[optB88-vdW//rev-vdW-DF2] α-tantalum hemicarbide (remark: not checked against measurements): energy of formation = -0.6 eV per atom [lab value: formation enthalpy -210 kJ/mol (298.15 K)]
[rev-vdW-DF2] rock-salt niobium monocarbide (remark: not checked against measurements): energy of formation = -0.6 eV per atom [lab value: formation enthalpy -138.1 kJ/mol (cubic, 298 K)]
[rev-vdW-DF2] NbCl4 (niobium tetrachloride) (C2/m) (remark: not checked against measurements): energy of formation = -1.5 eV per atom [lab value: formation enthalpy -694.5 kJ/mol (298 K)]
[RPBE on r²SCAN geometries] AlN2Ti (I41/amd), atomically ordered alloy: energy of formation = -1.1 eV per atom
[rev-vdW-DF2] WOCl3 (tungsten oxytrichloride) (P42/mnm) (remark: not checked against measurements; has imaginary modes): energy of formation (from solid W and O₂ gas and Cl₂ gas) = -1.4 eV per atom
[optB88-vdW//rev-vdW-DF2] MoCl5 (molybdenum pentachloride) (P-1) (remark: not checked against measurements; has imaginary modes; open d shells are described poorly without a U): energy of formation = -1.1 eV per atom [lab value: MoCl5 (monoclinic, C2/m): formation enthalpy -528 kJ/mol, or -0.912 eV/atom (298 K)]
[optB88-vdW//rev-vdW-DF2] β1-PdZn (remark: not checked against measurements; counts from a falsely ferromagnetic state of an element): energy of formation = -0.6 eV per atom
[optB88-vdW//rev-vdW-DF2] TiCl4 (titanium(IV) chloride) (P21/c) (remark: not checked against measurements; has imaginary modes): energy of formation = -1.8 eV per atom
[rev-vdW-DF2] antifluorite diiridium phosphide (remark: not checked against measurements): energy of formation (from solid Ir and black phosphorus) = -0.4 eV per atom
[r²SCAN+rVV10//rev-vdW-DF2] L12 TiZn3 (Pm-3m) (remark: not checked against measurements): energy of formation = -0.2 eV per atom
[optB88-vdW//rev-vdW-DF2] B2Ta3 (P4/mbm) (remark: not checked against measurements): energy of formation = -0.6 eV per atom
[optB88-vdW//rev-vdW-DF2] RhBr3 (rhodium tribromide) (C2/m) (remark: not checked against measurements; has imaginary modes): energy of formation (from solid Rh and Br₂ gas) = -0.7 eV per atom
[RPA@PBEsol//rev-vdW-DF2] C40 niobium disilicide (remark: not checked against measurements): energy of formation = -0.5 eV per atom [lab value: formation enthalpy -32.1 kcal/mol (298 K)]
[optB88-vdW//rev-vdW-DF2] Hf3Si2 (P4/mbm): energy of formation = -0.7 eV per atom
[optB88-vdW//rev-vdW-DF2] Cu4O3 (Fddd) (remark: not checked against measurements; open d shells are described poorly without a U): energy of formation = -0.7 eV per atom
[optB88-vdW//rev-vdW-DF2] NiBr2 (nickel(II) bromide) (R-3m) (remark: not checked against measurements; open d shells are described poorly without a U): energy of formation (from solid Ni and Br₂ gas) = -0.7 eV per atom